{"formula": "Ta2Se5", "sg": "P2/m", "xc": "PBE", "smallest separation between any tantalum atom and another atom [Å]": 2.479}
{"formula": "ScTaO₄", "sg": "C2/c", "xc": "PBE", "smallest separation between any tantalum atom and another atom [Å]": 1.885}